Crystal  Space group  System  Functional  Remark  Result
Ba8N4BrClI2  P2/m  -  HSE06  -  formation energy referenced to the R3̄m phases of Ba₄N₂BrI and Ba₄N₂ClI 1.621 meV per atom
MnHfAs2  P-3m1  Si substituting for As (next to 3 Hf and 3 Mn), 1 in 16  optPBE-vdW  doubtful  total spin magnetic moment of the cell 29.35 Bohr magnetons
Sc₂GeSe  R3̄m, No. 166  -  PBEsol  -  density of states N(E) averaged over approximately EF ± 0.4 eV 0.288 states/eV per atom
orthorhombic Cu2GeSe3  Imm2  Bi substituting for Se (next to 3 Cu and 1 Ge), 1 in 15  r²SCAN  -  cell parameter a 4.012 Å; unit-cell edge length b 11.84 Å; lattice parameter c 5.569 Å; mean dopant-site bond length (CN = 4) 2.620 Å; per-atom volume change ΔV/V0 2.194 %